DFT results

1. MgTi2O4 in Fd-3m, +2% biaxial strain in the (110) plane: TM theoretical Eg 0.00 eV
2. Zr2N in I41/amd: DFT-LDA theoretical Eg 0.00 eV
3. Y3Tl3ZrTe8 in R-3m: HSE06 hybrid DFT theoretical Eg 0.72 eV
4. ScCuIn in P6₃/mmc: HSEsol theoretical Eg 0.00 eV
5. AgInI₄ in I4̄, 3 GPa: HISS theoretical Eg 2.89 eV
6. ordered V₂Ge₀.₅Si₀.₅N in P6̄m2: DFT-LDA theoretical Eg 0.00 eV
7. Ca2ThS4 in Cmmm: HSE06 hybrid DFT theoretical Eg 3.33 eV
8. ordered Hg₀.₄Zn₀.₆S₀.₄Te₀.₆ in Imm2, uniaxial strain ε = -2% along [100]: HSE06 hybrid DFT theoretical Eg 0.58 eV
9. zinc-blende CdS in F-43m: HSE06 hybrid DFT theoretical Eg 1.90 eV [expt.: band gap 2.4 eV (sphalerite)]
10. VAl in P2₁/m: HSEsol theoretical Eg 0.00 eV
11. In₅NAs₃Sb in R3m, 0.5 GPa: r2SCAN meta-GGA theoretical Eg 0.00 eV
12. Cs2Al2As2S in C2/m, at 2 GPa: rMS-RPBEl theoretical Eg 1.90 eV
13. GeIn₂S₂Te₂ in R3m, in the SnIn₂S₂Te₂ lattice: HSE06 hybrid DFT theoretical Eg 0.00 eV
14. AlB₄N₅ in I4̄, 6 GPa: BEEF-vdW theoretical Eg 4.28 eV
15. 8H-SiC, (0001) biaxial strain, ε = +0.5%: HSE06 hybrid DFT theoretical Eg 2.67 eV [expt.: unstrained SiC (8H, P63mc): band gap 2.86 eV (indirect, exciton gap)]
16. Ag₂FeBr₄ in Cmmm: optB88-vdW theoretical Eg 0.00 eV